triclinic As1 Br5 F3 Sb1 (space group P1)
functional: r²SCAN+D4
crystal density: 3.79 g cm⁻³
energy relative to competing phases: 52 meV atom⁻¹